- La2Pt5Al3 [Ibam]: r2SCAN meta-GGA bare intraband plasma frequency ħω_p 2.68 eV, minimum unscreened ħω_p over polarizations 2.50 eV, lowest plasmon energy 11.68 eV, −ε′/ε″ (633 nm) 0.30, solar energy absorption of an opaque layer 40 %, luminous transmittance of a 10 nm thick film 33 %